Calculations on Au₃Pd₅Rh in Imm2 with r2SCAN meta-GGA (remark: doubtful) yield an energy of mixing ΔE_mix (reference states: RhPd₈ and RhAu₈, both in space group I4/mmm) of -55.02 meV per atom.

Calculations on RhPd3Au5 in Imm2 with r2SCAN meta-GGA (remark: doubtful) yield an energy of mixing ΔE_mix (reference states: RhPd₈ and RhAu₈, both in space group I4/mmm) of -56.63 meV per atom.